r2SCAN+D3(BJ)-ATM gives the (110) facet of cadmium zinc sulfide (CdZnS2) (Pmc2_1) (10.2-Å-thick slab) a surface formation energy of 0.54 J/m^2.
DFT-LDA gives the (100) facet of MgPdGa intermetallic (Pnma) (8.7-Å-thick slab) (remark: doubtful: it includes the strain energy of another functional's geometry) a surface formation energy of 1.38 J/m^2.